Calculated properties

tetragonal EuGe3Ni (space group I4mm, No. 107), (1 0 0) surface, film 8.6 angstroms in thickness by DFT-PBEsol → magnetization M 1.34 μB per atom
Au (space group Im-3m), Al substituting for Au, 1 in 32 by optPBE-vdW → density of states within about 0.4 eV of the Fermi energy 0.300 states/eV per atom
monoclinic Ag2GeIn2O6 (space group C2/m, No. 12), F_O center (4-fold site), 1 in every 18 substituted by DFT-r2SCAN → ΔE_sub -0.36 eV
tetragonal MgTi2Zr3 (space group P4/mmm, No. 123), (1 1 0) surface, film 6.4 angstroms in thickness by EAM (force field) → surface energy per unit area 1.43 J/m2
orthorhombic TiSe (titanium monoselenide) (space group Pnma, No. 62), (1 1 0) surface, film 7.5 angstroms in thickness by r2SCAN+SOC (remark: doubtful: the gap is so narrow that the bands may be crossed or inverted) → theoretical minimum vertical band gap 0.050 eV
hexagonal SeTeZr (space group P63mc, No. 186), two-dimensional structure, 1L by mBEEF (remark: doubtful: it includes the strain energy of another functional's geometry) → enthalpy of formation -1.21 eV per atom
monoclinic La4PTe3 (space group C2/m, No. 12) by DFT-PBEsol → unit cell dimension a 7.602 angstrom, b 4.378 angstrom, unit cell dimension c 15.13 angstrom, D_calc 6.487 g/cm^3, mean nearest-neighbor separation 3.100 angstrom, mean interatomic distance between phosphorus and its 6 nearest neighbouring atoms 2.969 angstrom
In3AlP2As2 (space group Fmm2) by DFT-HSE06 → Debye temperature from elastic constants 310.7 K